DFT results

## Mn3NbZn8 intermetallic [P3m1, no. 156], external pressure of 10 GPa
MACE-MPA-0 (machine-learned potential) results
cell volume per atom: 13.4 A^3/atom

## nitrogen dioxide [P-1, no. 2]
DFT (LDA) results
conduction-band effective mass: 2.18 mₑ

## Ta3TiC2Si2 [P3m1, no. 156]
DFT-PBEsol results
cell volume per atom: 13.3 A^3/atom

## C10H6Cl2AuI4N2 [P-1, no. 2], (001) plane strained biaxially by -1%
HSE06+D3(BJ) results
near-Fermi-level density of states (DOS, window half-width ≈ 0.4 eV): 0.112 states/eV per atom
energy relative to the unstrained structure: 0.179 meV/atom
average in-plane stress (tensile positive): -0.155 GPa

## Ti4Ru3Cu [Pmmm]
DFT-PBEsol results
near-Fermi-level density of states (DOS, window half-width ≈ 0.4 eV): 0.611 states/eV per atom

## molybdenum gallium carbide (Mo3GaC2) [P63/mmc, no. 194]
DFT-r2SCAN results
near-Fermi-level density of states (DOS, window half-width ≈ 0.4 eV): 0.665 states/eV per atom

## Cd2GeS4 [I-42m, no. 121]
MACE-MPA-0 (machine-learned potential) results
remark: without LO-TO splitting
highest phonon wavenumber at q = 0 (without LO–TO splitting): 363 cm^-1

## lanthanum indium selenide (LaInSe3) [R3m, no. 160]
r²SCAN+D3(BJ) results
density ρ: 5.243 g/cm³
mean nearest-neighbour (NN) spacing: 2.712 angstrom
lattice constant a: 4.299 angstrom
c lattice constant: 29.13 angstrom
avg. NN distance at the La site (6 neighbors): 2.980 angstrom
expt.: LaInSe3 (hexagonal): density = 5.78 g/cm³ (directly measured density, not X-ray)